First-principles data

Sr2ScTiO6 in Fm-3m by r2SCAN meta-GGA -> isotropic Poisson ratio (VRH) 0.260, aggregate compressional wave velocity VP 7.702 km s⁻¹, isotropic aggregate VS 4.385 km s⁻¹, θD^el 619.9 K